First-principles data

NbCo6Al5 in Cmmm
functional: DFT-r2SCAN
density of states within about 0.4 eV of the Fermi level: 0.397 states/eV per atom
spin polarisation near the Fermi level: 48.05 %
largest spin moment on one atom: 0.628 μB

PtI3 in P321
functional: DFT-HSE06
density of states within about 0.4 eV of the Fermi level: 0.401 states/eV per atom

MoN in P6$_{3}$/mmc, no. 194, lutetium-for-molybdenum substitution (site 1 of 2), Lu doping level: 25%
functional: OFR2
remark: doubtful: the average over energy may be far from the value at the Fermi level itself, and can even change the other way
density of states within about 0.4 eV of the Fermi level: 0.348 states/eV per atom

In$_{2}$La$_{5}$As in I4/mcm, no. 140, germanium-for-arsenic substitution, 1 in every 4 substituted
functional: DFT (LDA)
density of states within about 0.4 eV of the Fermi level: 0.978 states/eV per atom

WTaTi$_{3}$C$_{5}$ in R3m, no. 160
functional: DFT-PBEsol
density of states within about 0.4 eV of the Fermi level: 0.300 states/eV per atom

Ru2CoAl3 in Fmmm
functional: DFT-HSE06
remark: doubtful
density of states within about 0.4 eV of the Fermi level: 0.309 states/eV per atom

Nb$_{2}$ScSi$_{2}$ in P4/mbm, no. 127, neutral vacant silicon site, 30-atom supercell
functional: DFT-PBEsol
density of states within about 0.4 eV of the Fermi level: 0.656 states/eV per atom

Ga4N3P in R3m
functional: DFT-HSE06
density of states within about 0.4 eV of the Fermi level: 0.037 states/eV per atom

CuNbMg$_{14}$ in P$\bar{6}$m2, no. 187, neutral vacant magnesium site (next to 10 Mg and 2 Nb), 48-atom supercell
functional: AM05
density of states within about 0.4 eV of the Fermi level: 0.493 states/eV per atom

Sn4Ge3 in P1
functional: SCAN
density of states within about 0.4 eV of the Fermi level: 0.103 states/eV per atom

Ta$_{4}$N$_{5}$ in I4/m, no. 87, calcium-for-tantalum substitution, Ca doping level: 6.25%
functional: DFT-r2SCAN
density of states within about 0.4 eV of the Fermi level: 0.192 states/eV per atom

NbYN$_{2}$ in Pnma, no. 62, neutral vacant nitrogen site (next to 2 Nb), 32-atom supercell
functional: DFT-PBEsol
density of states within about 0.4 eV of the Fermi level: 0.339 states/eV per atom

Ti$_{2}$Ba$_{3}$O$_{6}$ in I4/mmm, no. 139, tin-for-titanium substitution, 1 in every 6 substituted
functional: DFT-PBEsol
remark: doubtful: it relaxed to a cell whose proportions differ from the given one's by over 8%
density of states within about 0.4 eV of the Fermi level: 0.395 states/eV per atom

TiFeP in P-62m, Se substituting for P (next to 3 Fe and 6 Ti), 1 in 9
functional: DFT-PBEsol
density of states within about 0.4 eV of the Fermi level: 0.758 states/eV per atom

Pd$_{4}$Sr$_{3}$Sb$_{4}$ in Pmmm, no. 47, neutral strontium self-interstitial, 33-atom supercell
functional: HSE12
density of states within about 0.4 eV of the Fermi level: 0.208 states/eV per atom

ScLaC in Pmmn, no. 59, neutral nitrogen at an interstitial site, 36-atom supercell
functional: N12
density of states within about 0.4 eV of the Fermi level: 0.923 states/eV per atom

Bi2AuTe in R-3m, neutral Au-on-Bi antisite defect (AuBi), 28-atom host supercell
functional: N12
density of states within about 0.4 eV of the Fermi level: 0.525 states/eV per atom

AlMnAg$_{2}$S$_{4}$ in C2, no. 5
functional: optPBE-vdW
density of states within about 0.4 eV of the Fermi level: 0.343 states/eV per atom
spin polarisation near the Fermi level: 94.36 %
largest spin moment on one atom: 3.804 μB

L21 AlCo$_{2}$Ta, gallium-for-cobalt substitution, 1 in every 16 substituted
functional: OFR2
density of states within about 0.4 eV of the Fermi level: 0.270 states/eV per atom
spin polarisation near the Fermi level: 35.17 %
net spin moment of the cell: 16 μB
largest spin moment on one atom: 1.144 μB

AlPd$_{2}$Pt in I4/mcm, no. 140, gallium-for-platinum substitution, 1 in every 8 substituted
functional: r2SCAN+rVV10
density of states within about 0.4 eV of the Fermi level: 0.438 states/eV per atom

In$_{6}$ZrMg in P4/mmm, no. 123, copper-for-magnesium substitution, 1 in every 4 substituted
functional: DFT-HSE06
density of states within about 0.4 eV of the Fermi level: 0.386 states/eV per atom

PdPtHfMg in F$\bar{4}$3m, no. 216, neutral platinum antisite on the hafnium site, 32-atom supercell
functional: mBEEF
density of states within about 0.4 eV of the Fermi level: 0.493 states/eV per atom

WMoIrAg in Pmm2
functional: r2SCAN+D3(BJ)-ATM+SOC
density of states within about 0.4 eV of the Fermi level: 0.703 states/eV per atom

V5RuSi2 in P-4m2, neutral Ru vacancy, 32-atom cell
functional: DFT (LDA)
density of states within about 0.4 eV of the Fermi level: 0.799 states/eV per atom